First-principles data

compound, symmetry, theory, plasma frequency [eV], rms Fermi velocity [×10⁵ m/s], resistivity times mean free path [×10⁻¹⁶ Ω m²], lowest plasma frequency [eV], highest plasma frequency [eV], resistivity times mean free path along best axis [×10⁻¹⁶ Ω m²]
NiGe, C2/m, r2SCAN, 4.71, 5.70, 13.7, 3.33, 6.33, 8.44
Ba5InGa2, #140, r2SCAN, 1.40, 1.73, 51.9, 1.04, 1.55, 45.9
Sn4As3, #166, r²SCAN+rVV10, 5.08, 9.39, 19.0, 3.86, 5.59, 16.1
BaPt4Sn4, P42/n, r2SCAN, 3.19, 5.43, 27.5, 2.67, 4.04, 18.7
CaAu2Al, #166, r2SCAN, 6.62, 9.28, 11.1, 3.93, 7.61, 8.71
YSc2Ga9, P4/mmm, r2SCAN, 6.32, 8.01, 10.9, 6.29, 6.38, 10.9
Ta4ZnC2As, #187, r2SCAN, 3.63, 4.54, 18.2, 3.55, 3.67, 18.0
La2Pt3Al4Si, #115, r2SCAN, 3.93, 4.75, 16.5, 1.90, 4.62, 12.2
Mg3AgIn12, #123, r2SCAN, 8.06, 12.9, 10.3, 7.71, 8.22, 9.85
ZrTiGe2Sb2, #99, r2SCAN, 4.07, 5.91, 18.6, 2.28, 4.72, 14.0
Ca2Au7In, #115, r2SCAN, 4.75, 8.04, 18.5, 4.66, 4.93, 16.4
MgAu8Zn2, #12, r2SCAN, 6.56, 10.9, 13.1, 6.14, 7.02, 11.8